Simulation summary

* wurtzite GaN [P6_3mc, #186], substitutional F impurity at the N site neighboring a substitutional Mn impurity at the Ga site, charge state +1, total spin 5/2, point group approx. Cs: hybrid DFT (HSE06) spin population summed over all F atoms 0.06 electrons, spin population summed over all Ga atoms 0.09 electrons, spin population summed over all Mn atoms 4.59 electrons, spin population summed over all N atoms 0.26 electrons
* cubic Y2O3 [Ia-3, #206], substitutional F impurity at the O site neighboring a missing O atom, charge state 0, total spin 1/2, approximate point group C1: PBEsol on HSE06 geometries spin population summed over all F atoms 0.04 electrons, spin population summed over all O atoms 0.29 electrons, spin population summed over all Y atoms 0.67 electrons
* monoclinic ZrO2 [P21/c], F on O's site next to Nb on Zr's site, charge 0, spin 1, on the O site with 3 Zr at a mean 2.09 Å, about C1 symmetry: DD-PBE0 on HSE06 geometries spin population summed over all F atoms 0.06 electrons, spin population summed over all Nb atoms 1.48 electrons, spin population summed over all O atoms 0.36 electrons, spin population summed over all Zr atoms 0.10 electrons
* zircon (ZrSiO4), substitutional F impurity at the O site neighboring H in an interstitial position, charge state -1, total spin 1/2, approximate point group C1: PBEsol on HSE06 geometries spin population summed over all F atoms 0.02 electrons, spin population summed over all H atoms 0.04 electrons, spin population summed over all O atoms 0.18 electrons, spin population summed over all Si atoms 0.04 electrons, spin population summed over all Zr atoms 0.72 electrons
* rutile TiO2, substitutional F impurity at the O site neighboring a substitutional F impurity at the O site, charge state 0, total spin 1, approximate point group C2: DD-PBE0 on HSE06 geometries spin population summed over all F atoms 0.00 electrons, spin population summed over all O atoms 0.06 electrons, spin population summed over all Ti atoms 1.94 electrons
* monoclinic HfO2 [P2_1/c, #14], substitutional F impurity at the O site neighboring a substitutional Lu impurity at the Hf site, defect charge -1, S = 1/2, O position (3 × Hf, d_avg = 2.08 Å), ~C1 point symmetry: hybrid DFT (HSE06) spin population summed over all F atoms 0.01 electrons, spin population summed over all Hf atoms 0.64 electrons, spin population summed over all Lu atoms 0.00 electrons, spin population summed over all O atoms 0.35 electrons
* HfSiO4 [I4_1/amd, #141], substitutional F impurity at the O site neighboring a missing O atom, charge state -2, total spin 1/2, point group approx. Cs: PBEsol on HSE06 geometries spin population summed over all F atoms 0.00 electrons, spin population summed over all Hf atoms 0.46 electrons, spin population summed over all O atoms 0.29 electrons, spin population summed over all Si atoms 0.24 electrons
* ordered Hf0.5Zr0.5O2 [Pc, #7], substitutional F impurity at the O site neighboring a substitutional La impurity at the Hf site, polar orthorhombic polymorph, (001) planes occupied alternately by hafnium and zirconium, net charge -1, electron spin 1/2, at the oxygen position averaging 2.11 Å from 1 Hf and 2 Zr, symmetry close to C1: r2SCAN on HSE06 geometries spin population summed over all F atoms 0.01 electrons, spin population summed over all Hf atoms 0.16 electrons, spin population summed over all La atoms 0.00 electrons, spin population summed over all O atoms 0.31 electrons, spin population summed over all Zr atoms 0.52 electrons
* MgO (magnesium oxide) [Fm-3m, #225], substitutional F impurity at the O site neighboring a missing Mg atom, net charge +2, spin state S = 3/2, defect symmetry ~C2v: hybrid DFT (HSE06) (remark: HSE06, which gave the structure, may spread the hole too far) spin population summed over all F atoms 0.00 electrons, spin population summed over all Mg atoms -0.06 electrons, spin population summed over all O atoms 3.06 electrons
* α-quartz GeO2, substitutional F impurity at the O site neighboring a substitutional Y impurity at the Ge site, charge state +1, total spin 1/2, approximate point group C1: PBEsol on HSE06 geometries spin population summed over all F atoms 0.00 electrons, spin population summed over all Ge atoms -0.01 electrons, spin population summed over all O atoms 1.02 electrons, spin population summed over all Y atoms -0.01 electrons
* beta-Ga2O3 [C2/m, #12], substitutional F impurity at the O site neighboring a substitutional Li impurity at the Ga site, q = 0, S = 1/2, Ga site (4 O neighbors, d_avg = 1.84 Å) and O site (3 Ga neighbors, d_avg = 1.91 Å), point group ~C1: PBEsol on HSE06 geometries spin population summed over all F atoms 0.00 electrons, spin population summed over all Ga atoms -0.02 electrons, spin population summed over all Li atoms 0.00 electrons, spin population summed over all O atoms 1.02 electrons